Simulation summary

tetragonal TiSrO3 [#140], H at an interstitial site, defect charge of +1 by DFT-r2SCAN (remark: such values missed their lab check, which had only other elements) -> Ti 2p EB(defective) − EB(pristine) in the initial-state picture for an atom 2.2 Å from the defect centre -0.12 eV, Ti 2p EB(defective) − EB(pristine) in the initial-state picture for an atom 2.3 Å from the defect centre -0.11 eV, Sr 3d core-electron binding energy shift ΔCEBE referenced to defect-free bulk (initial-state model, mean of 2 atoms at a distance of 2.4 Å from the defect centre) -0.03 eV, Sr 3d core-electron binding energy shift ΔCEBE referenced to defect-free bulk (initial-state model, mean of 2 atoms at a distance of 3.4 Å from the defect centre) 0.05 eV
rutile TiO2, H at an interstitial site complexed with H at an interstitial site, defect charge of +2 by DFT-r2SCAN (remark: such values missed their lab check, which had only other elements) -> Ti 2p EB(defective) − EB(pristine) in the initial-state picture for an atom 1.8 Å from the defect centre -0.20 eV, Ti 2p EB(defective) − EB(pristine) in the initial-state picture for an atom 2.2 Å from the defect centre -0.19 eV, Ti 2p EB(defective) − EB(pristine) in the initial-state picture for an atom 2.7 Å from the defect centre -0.02 eV